We ran PW91 on the (010) surface of W$_{2}$Co$_{2}$BP in Pmn2$_{1}$, #31 (d$_{slab}$ = 11.7 Å) and found that its density of states within about 0.2 eV of the Fermi level is 0.841 states/eV per atom.

When the (001) surface of MnFe$_{2}$ in Fmmm, #69 (d$_{slab}$ = 11.9 Å) is calculated with PBEsol, the density of states within about 0.2 eV of the Fermi level is 1.259 states/eV per atom, the spin polarisation near the Fermi level is 32.92 % and the largest spin moment on one atom is 2.221 μB.

When the (010) surface of NbWO$_{4}$ in Cmmm, #65 (d$_{slab}$ = 10.7 Å) is calculated with PBE, the density of states within about 0.2 eV of the Fermi level is 0.479 states/eV per atom.

We ran r2SCAN on the (100) surface of LaNiZnSi in Cmmm, #65 (d$_{slab}$ = 4.2 Å) (remark: doubtful) and found that its density of states within about 0.2 eV of the Fermi level is 0.417 states/eV per atom.

When PtSn$_{4}$ in Ccce, #68 is calculated with r2SCAN (remark: doubtful), the density of states within about 0.2 eV of the Fermi level is 0.269 states/eV per atom.

When the (0001) surface of ReFe$_{3}$ in P6$_{3}$/mmc, #194 (d$_{slab}$ = 6.1 Å) is calculated with PBE (remark: doubtful), the density of states within about 0.2 eV of the Fermi level is 1.038 states/eV per atom, the spin polarisation near the Fermi level is -31.62 % and the largest spin moment on one atom is 1.997 μB.

We ran PBE on IrAl3 in P63/mmc and found that its density of states within about 0.2 eV of the Fermi level is 0.241 states/eV per atom.

When the (100) surface of MnP-type nickel monosilicide in Pnma, #62 (d$_{slab}$ = 7.8 Å) is calculated with vdW-DF-C09 (remark: doubtful), the density of states within about 0.2 eV of the Fermi level is 0.546 states/eV per atom.

When a (110)-cut slab of LiAg (t ≈ 13 Å, outermost Li atoms replaced with Hf) is calculated with PBE, the density of states within about 0.2 eV of the Fermi level is 0.544 states/eV per atom.

We ran PBE on rock-salt titanium(III) nitride in Fm$\bar{3}$m, #225 and found that its density of states within about 0.2 eV of the Fermi level is 0.426 states/eV per atom and its mean Fermi velocity is 6.998 10⁵ m/s.

When the (110) surface of Li$_{2}$PdGa in F$\bar{4}$3m, #216 (d$_{slab}$ = 12.8 Å) is calculated with LDA, the density of states within about 0.2 eV of the Fermi level is 0.433 states/eV per atom.

We ran r2SCAN on the (100) surface of ZrNiGe$_{2}$ in Pmn2$_{1}$, #31 (d$_{slab}$ = 7.8 Å) and found that its density of states within about 0.2 eV of the Fermi level is 0.418 states/eV per atom.

We ran WC on the (110) surface of B2 RuAl in Pm-3m (12.6 Å film) and found that its density of states within about 0.2 eV of the Fermi level is 0.929 states/eV per atom.

When the (001) surface of manganese diselenide in Pa$\bar{3}$, #205 (d$_{slab}$ = 11.6 Å) is calculated with PBEsol (remark: not the ground state), the density of states within about 0.2 eV of the Fermi level is 0.704 states/eV per atom, the spin polarisation near the Fermi level is -79.06 % and the largest spin moment on one atom is 2.946 μB.

When a (001)-cut slab of ZrNi (thickness ≈ 8 Å) is calculated with PBE, the density of states within about 0.2 eV of the Fermi level is 0.952 states/eV per atom.

We ran rev-vdW-DF2 on the (001) surface of Nb4N5 in I4/m (8.6 Å film) and found that its density of states within about 0.2 eV of the Fermi level is 0.376 states/eV per atom.